First-principles data

Al<sub>5</sub>GaP<sub>5</sub>Sb (P3m1); PET-OMat-S (machine-learned potential); lowest optical phonon at the zone centre (negative if imaginary) 45.88 cm⁻¹
Cl<sub>3</sub>CsGa (Pm-3m), relaxed from Pm-3m; r²SCAN; bulk modulus 35 GPa
Mo3WSe12 (Cm); LC-ωPBE; computed smallest direct gap 5.030 eV; median energy of the optical transitions 7.826 eV
AgCaSi<sub>2</sub>Zn (I-4m2); HISS; elastic constant C33 165.6 GPa; elastic constant C44 60.60 GPa; Poisson's ratio (Hill average) 0.228; longitudinal speed of sound in a polycrystal 5.588 km/s; transverse speed of sound in a polycrystal 3.317 km/s; elastic Debye temperature 413.1 K